crystal & system & theory & theoretical E$_{g}$ [eV] \\
\hline
PbZnTe$_{2}$ & free-standing 2D crystal, +0.5% biaxial strain in its plane & AM05 & 1.23 \\